Calculated properties

compound & space group & method & result \\
\hline
Zr2CoGa3 & P63/mmc & r²SCAN & site-resolved magnetic moment (Zr) 0.44 μ_B; site-resolved magnetic moment (Co) 1.39 μ_B; site-resolved magnetic moment (Ga) -0.04 μ_B \\
ZnC$_{2}$S$_{2}$O$_{6}$F$_{6}$ & R-3 & r2SCAN+rVV10 & average Bader charge of Zn 1.51 e; average Bader charge of C 1.90 e; average Bader charge of S 3.45 e; average Bader charge of O -1.38 e; average Bader charge of F -0.66 e \\
Ca$_{5}$(PO$_{4}$)$_{3}$ & P6$_{3}$/m & r²SCAN & cell volume per atom 13.3 A^3/atom \\
CsPO$_{2}$Cl$_{2}$ & Pnma & r²SCAN & chlorine 3p occupation number per atom 5.3; barycentre of the filled part of the Cl 3p band referenced to the valence band edge E$_{v}$ -1.86 eV \\
Rb4PmAc3O8 & R-3m & r²SCAN & m$_{e}$* 0.45 mₑ \\
LaRh$_{2}$AsP & P4/nmm & r²SCAN & unscreened free-carrier plasma energy ħω_p 3.29 eV; lowest bare plasma energy over all polarisations 2.18 eV; lowest volume plasmon energy E$_{p}$ 16.86 eV; plasmonic figure of merit −ε′/ε″ at 633 nm 0.05; solar absorptivity of the opaque material 49 %; luminous transmittance of a 10 nm thick film 34 % \\
Y$_{2}$PtSi$_{3}$ & Fmmm & r²SCAN & imaginary part of the interband dielectric function at 0.5 eV 21; imaginary part of the interband dielectric function at 0.75 eV 17; imaginary part of the interband dielectric function at 1 eV 16; imaginary part of the interband dielectric function at 1.25 eV 13; imaginary part of the interband dielectric function at 1.5 eV 12; imaginary part of the interband dielectric function at 2 eV 20 \\
RbMo2O2F9 & P2/c & r2SCAN+rVV10 shifted to the HSE06 gap & refractive index n (λ → ∞) 1.70; electronic dielectric constant 2.89; n at 589 nm 1.73; birefringence Δn at long wavelengths 0.109; Δn at 589 nm 0.116; Abbe coefficient 38 \\
C15H8BrCl2FO & Pc & r2SCAN+rVV10 & E$_{f}$ -0.10 eV atom⁻¹ \\
CaLa2HfO6 & P21/c & r²SCAN & band-gap shift per unit pressure 7.8 meV/GPa; computed band-gap deformation potential dE_g/d ln V -1.10 eV; computed logarithmic volume derivative of the minimum direct bandgap -1.23 eV; bulk modulus under hydrostatic loading 141 GPa \\
YCoB & P4/nmm & r2SCAN+rVV10 & unscreened free-carrier plasma energy ħω_p 3.90 eV; lowest bare plasma energy over all polarisations 3.74 eV; lowest volume plasmon energy E$_{p}$ 7.78 eV; solar absorptivity of the opaque material 49 %; luminous transmittance of a 10 nm thick film 33 %; spectral extent of optical hyperbolicity 0.00 eV \\
Ba$_{2}$CdO$_{2}$I$_{2}$ & C2/m & r2SCAN+rVV10 & oxygen electric field gradient (V$_{zz}$) 8.30 ×10²¹ V/m²; asymmetry parameter of the electric field gradient at O 0.00; absolute value of eQV_zz/h at the oxygen nucleus 5.14 MHz; highest-frequency O NQR line 1.54 MHz; iodine electric field gradient (V$_{zz}$) 6.45 ×10²¹ V/m²; asymmetry parameter of the electric field gradient at I 0.96 \\